{"compound": "CaCu4P2", "space_group": "P42/mnm", "system": "(001) surface, 9.4 Å film", "method": "r2SCAN meta-GGA", "mean nearest-neighbor separation [Å]": 2.374, "extent of the slab's atomic coordinates along the surface normal [Å]": 7.844, "min. internuclear distance [Å]": 2.259}
{"compound": "La2Cu4AsP2", "space_group": "No. 20", "method": "r2SCAN meta-GGA", "volume per atom [Å3/atom]": 18.4}
{"compound": "(100)-oriented Zr3Cr2N5 surface", "space_group": "No. 12", "system": "8.8 Å film", "method": "HSE06 hybrid DFT", "magnetic moment per atom [μB per atom]": 0.67}
{"compound": "(001)-oriented Fe8Al2Si surface", "space_group": "No. 12", "system": "5.3 Å film", "method": "r2SCAN meta-GGA", "remark": "doubtful: it includes the strain energy of another functional's geometry", "surface energy per unit area [J/m²]": 2.18}